Simulation summary

N on O's site with added H near the interface of amorphous SiO2 on amorphous InGaZnO4, 1.3 Å into the amorphous InGaZnO4 from interface 1
functional: DFT-HSE06
remark: one site in one model; a metastable level; the passivant doesn't stay bonded at the defect; its depth differs with its charge; this method missed its lab check
transition level above valence band of amorphous InGaZnO4 (+2/+1): 1.20 eV
transition level above valence band of amorphous InGaZnO4 (+1/0): 1.50 eV